Computed values

1. PSG with a 1:8 P:Si atomic ratio (modeled as Si₃₂P₄O₇₄), one Cl2 molecule, closest guest–host pair Cl···O at 2.72 Å, in one cell's bottleneck, bounded by a ring of 8 Si, 1 P and 9 O and centred 2.17 Å from the nearest atom of the glass without the guest: rev-vdW-DF2 on r2SCAN+rVV10 geometries (remark: not checked against measurements; the glass is a bond-switching model) gas permeation barrier, taken as the maximum insertion energy along the easiest path through the glass with respect to the free gas 1.21 eV, migration barrier from the lowest-energy site to the highest saddle point on the most favorable path through the glass 1.56 eV
2. gas-phase insertion reaction of SiCl₂ with SiCl(CH₃)₃ giving CH₃SiCl(CH₃)SiCl₂CH₃: transition-state theory with Eckart tunneling on CCSD(T)//ωB97X-D3(BJ) (remark: the same calculation in ωB97M-V missed its lab check on rates; may be far slower at low pressure) log10 of the bimolecular rate constant in cm³/(molecule·s) at 100 °C (high-pressure limit) -31.7, log10 of the bimolecular rate constant in cm³/(molecule·s) at 200 °C (high-pressure limit) -28.3, log10 of the bimolecular rate constant in cm³/(molecule·s) at 300 °C (high-pressure limit) -26.0, log10 of the bimolecular rate constant in cm³/(molecule·s) at 400 °C (high-pressure limit) -24.4
3. cubic Y2O3 in Ia-3, interstitial O next to interstitial O, in its lowest form at each charge: DFT (r2SCAN) (remark: not checked against measurements) relaxation volume at charge +1, Fermi level at the top of the valence band 16.7 Å3, relaxation volume for q = +1, EF at the CBM 21.1 Å3
4. gas-phase abstraction from Al(CH₃)₃ by atomic chlorine to form Al(CH₂)(CH₃)₂ and HCl: r2SCAN-D4 on a saddle from the learned potential OrbMol-v2 (remark: not checked against measurements; DFT didn't confirm this saddle) TS electronic energy relative to isolated reactants (doublet surface) -63.6 kJ/mol
5. EI fragmentation B(SiH₃)Cl₂ + e⁻ → [SiH₃]⁺ + BCl₂ + 2e⁻ (gas phase): r2SCAN-D4//ωB97X-D3(BJ) (remark: not checked against measurements) thermodynamic energy threshold E_thr at 0 K 11.69 eV
6. clean W(110), reaction Ru(EtCp)(dmpd) → Ru(dmpd)* + EtCp* (Ru(EtCp)(dmpd) = (2,4-dimethylpentadienyl)(ethylcyclopentadienyl)ruthenium), 10 Pa gas pressure, 1.13 nm² cell: transition-state theory on r2SCAN+rVV10 (remark: this method missed its lab check on sticking probabilities; a higher saddle may lie on the way; crowded by its periodic images; the adsorbed molecule has a nearly broken bond; the saddle may be that of another motion) log10 of the net rate per site in s⁻¹ at 150 °C, ignoring competing reactions 0.6, log10 of the net rate per site in s⁻¹ at 250 °C, ignoring competing reactions 3.2, log10 of the net rate per site in s⁻¹ at 350 °C, ignoring competing reactions 4.0, log10 of the net rate per site in s⁻¹ at 450 °C, ignoring competing reactions 4.0
7. gaseous WH(SiH3)(CO)5: ωB97X-D3(BJ) magnitude of the dipole moment 0.84 D
8. Σ19 (532)[-111] symmetric tilt grain boundary in fcc Ag: PBEsol + Landauer transport (remark: the same calculation in r2SCAN missed its lab check) AR 0.200 fΩ m², average electron reflection coefficient 14.8 %, area-normalised Landauer conductance, G/A 0.7431 ×10¹⁵ S/m²
9. 4H-silicon carbide in P6₃mc, phosphorus–nitrogen defect pair (P_{Si}–N_{C}), 4H polytype, charge 0, on the C site with 4 Si at 1.88 to 1.90 Å and the Si site with 4 C at 1.88 to 1.89 Å, atom: N with 3 Si at 1.78 Å, part of the defect: r2SCAN ΔSCF (remark: such values missed their lab check) N 1s BE shift referenced to the nitrogen-on-carbon defect with charge +1 -1.88 eV, initial-state component of the N 1s XPS chemical shift, referenced to nitrogen substituting for carbon in the +1 charge state -2.08 eV, final-state contribution to the N 1s core-level shift relative to N on the C site in charge state +1 0.20 eV
10. amorphous Si₃N₄ film surface with NH₂ and NH site densities of 4.3 and 4.3 nm⁻², respectively, reaction N-H* + MoO2Cl2 → N-MoO2Cl* + HCl at a full inhibitor layer of pinacolborane (bound by HBpin + H* → BC6H12O2* + H2; 1.7 per nm²), in-plane cell area 1.16 nm²: HSE06-D3(BJ)//r2SCAN+rVV10 (remark: not checked against measurements; an unconfirmed saddle; its edge-sharing tetrahedra may be unusually reactive; one patch of a glass that a learned potential made; the slab has a lower form) ΔE‡ relative to the separated reactants 0.31 eV, energy barrier with respect to the adsorbed state 1.39 eV
11. dipolar dissociation (DD) channel e⁻ + AlFBr₂ → F⁻ + [AlBr₂]⁺ + e⁻ (gas phase): CCSD(T)//ωB97X-D3(BJ) (remark: not checked against measurements) thermodynamic energy threshold E_thr at 0 K 10.80 eV
12. single Ga-for-Ir substitution 3.5 Å under the terminating Si plane of IrSi(011), b < a < c setting: rev-vdW-DF2 (remark: a whole plane shifted sideways, so it may depend on the slab's size) vertical offset of Ga above the highest atoms of the clean substrate -3.28 Å, distance of Ga from the ideal lattice position 0.24 Å, minimum Ga–Si interatomic distance 2.51 Å, minimum Ga–Ir interatomic distance 2.64 Å, Bader charge on Ga 0.52 e, maximum host-atom displacement 0.41 Å
13. fcc Cu Σ7 (321)[-111] symmetrical tilt boundary containing Mg, area per solute atom of 0.96 nm²: DFT (r2SCAN) (remark: only its sign was checked against measurements) change in ideal work of separation per segregant atom, Rice-Wang thermodynamic model, segregant at its most favourable site on either fracture surface (negative if embrittling) -0.22 eV, ΔW_sep (solute at its lowest-energy fracture-surface site) -0.04 J/m^2
14. ordered In₀.₇₅Al₀.₂₅As in P-43m, substitutional molybdenum on the indium site (Mo_{In}), alloy with an ordered atomic arrangement: hybrid DFT (HSE06) PL band width W(300 K) for hole capture by the 0 state 0.25 eV
15. short-circuited TiN(111)/Al₀.₆₇Sc₀.₃₃N(0001)/TiN(111) capacitor with a wurtzite film and Ti-terminated electrodes, 8 cation planes thick, ordered alloy with zigzag chains of the rarer cation, rock-salt TiN strained to fit the film, abrupt single-domain model, with 2/3 N added for each outermost cation at its top interface, polarized toward the top interface: RPBE on r2SCAN+rVV10 geometries (remark: the same calculation in HSE06 missed its lab check; the electrode is strained by up to 5.6%) electron Schottky barrier height with polarization pointing away from the interface 0.53 eV, electron Schottky barrier height with polarization pointing toward the interface 1.57 eV, hole barrier height for polarization directed away from the interface 2.46 eV, Φp (P pointing toward the interface) 1.42 eV
16. gas-phase dissociation CH2NHMe⁺ → CH3NHCH + H⁺, parent molecule: methylaminomethyl radical: ωB97M-V//ωB97X-D3(BJ) (remark: not checked against measurements) dissociation energy (T = 0 K) 10.60 eV